Ca2TiSiO6 (P21/c) / r2SCAN meta-GGA / total magnetic moment per atom 0.00 Bohr magnetons per atom